First-principles data

crystal & space group & case & method & remark & result \\
\hline
hexagonal C2SiTi3 & #194 & O_i, kick-out configuration with O on the C site, in equilibrium with 1 bar H2O and 1 bar H2, provided no compound precipitates & r2SCAN meta-GGA & not checked against measurements; the lowest interstitial has a host atom off its site, which may take a high barrier to reach; beyond the dilute limit, so only a formal value & common logarithm of the equilibrium O-to-host atom ratio in solid solution at 100 °C 3.9; common logarithm of the equilibrium O-to-host atom ratio in solid solution at 400 °C 1.3; common logarithm of the equilibrium O-to-host atom ratio in solid solution at 800 °C 0.2 \\
orthorhombic CMo2 & #60 & O_i, p(O2) = 1 bar, compound formation neglected & PBEsol on rescaled r2SCAN geometries & not checked against measurements; the lowest interstitial has a host atom off its site, which may take a high barrier to reach; in the undisturbed crystal it would dissolve less, bind to vacancies more strongly and perhaps move faster; beyond the dilute limit, so only a formal value & common logarithm of the equilibrium O-to-host atom ratio in solid solution at 100 °C -0.5 \\